## polar orthorhombic hafnium(IV) oxide (Pca21), Sr_Hf, spin-polarized, total moment 1 μB at charge state +1 and 0 μB at charge state 0
HISS results
remark: the same atoms are lower as another defect
configuration-coordinate difference ΔQ between the q = +1 and q = 0 equilibrium geometries: 3.37 amu^½ Å
maximum displacement of any atom between the q = +1 and q = 0 geometries: 0.20 angstrom